MACE-MPA-0 (machine-learned potential) gives Li2 S2 Se2 Si1 Zn1 (No. 5) a bulk modulus of 37 GPa.